DFT results

A neutral C(i) center in Ca2Ni4P3Zn [#115] (30-atom cell, from the pure elements) was studied in PET-OMAD-S (machine-learned potential), where its defect formation energy equals 2.17 eV.
A neutral B interstitial in NiCu2 [P-3m1] (27-atom cell, Cu-rich) was studied in r2SCAN meta-GGA, where its defect formation energy equals 0.61 eV.
Within DFT (PBEsol), a neutral Zn(Cd) center (next to 4 Se) in Cd3SSe4Zn2 [#8] (30-atom cell, from the pure elements) is found to have a defect formation energy of -0.27 eV.
A neutral Va(Pd) center (site 4 of 4) in Ca2MnPd9 [#123] (24-atom cell, from the pure elements) was studied in r2SCAN meta-GGA, where its defect formation energy equals 1.12 eV.
Within DFT (PBEsol), a neutral Zn(Ti) center in CuMgPt2Ti2Zn2 [#115] (32-atom cell, from the pure elements) is found to have a defect formation energy of 0.93 eV.
A neutral N interstitial in Sr2Au3CuGa4 [C222] (30-atom cell, from the pure elements) was studied in vdW-DF2 (remark: doubtful: it includes the strain energy of another functional's geometry), where its defect formation energy equals 0.83 eV.
Within PET-OMat-S (machine-learned potential), a neutral B(Ni) center in BNi6Sn2 [#225] (36-atom cell, from the pure elements) is found to have a defect formation energy of 1.40 eV.
A neutral Rh vacancy in Rh2Ga5 [P-1] (28-atom cell, Ga-rich) was studied in r2SCAN meta-GGA, where its defect formation energy equals 0.57 eV.
A neutral Va(Ge) center (site 6 of 8) in Ge8SiSn7 [#1] (32-atom cell, from the pure elements) was studied in r2SCAN meta-GGA (remark: doubtful), where its defect formation energy equals 2.27 eV.
A neutral Va(O) center (site 11 of 12) in Bi3Fe3O12PbTi [#1] (40-atom cell, from the pure elements) was studied in DFT (PBEsol) (remark: not the ground state), where its defect formation energy equals 3.03 eV.
Within DFT (PBEsol), a neutral Va(Ni) center (next to 4 Ga and 8 Ni) in Ga2Ni5Pt [#139] (32-atom cell, from the pure elements) is found to have a defect formation energy of 1.44 eV.
A neutral Cu(Pt) center in BaCu2Pt3 [#191] (36-atom cell, from the pure elements) was studied in r2SCAN+SOC (remark: doubtful: it includes the strain energy of another functional's geometry), where its defect formation energy equals 0.72 eV.
Within r2SCAN+rVV10+SOC, a neutral Va(Si) center (next to 4 Co, 2 Ge and 2 Ni) in Co2GeNi2Si3 [#6] (32-atom cell, from the pure elements) (remark: doubtful: it includes the strain energy of another functional's geometry) is found to have a defect formation energy of 3.16 eV.
A neutral Ba vacancy in Ba2InGa7 [P-4m2] (30-atom cell, from the pure elements) was studied in DFT (PBEsol) (remark: doubtful), where its defect formation energy equals 3.15 eV.
Within DFT (PBEsol), a neutral Va(Ge) center (site 1 of 3) in GeSi [#187] (36-atom cell, Ge-rich) (remark: doubtful) is found to have a defect formation energy of 3.12 eV.
Within r2SCAN+D4, a neutral Ga(i) center in Al5As4GaSb2 [#3] (24-atom cell, from the pure elements) is found to have a defect formation energy of 2.67 eV.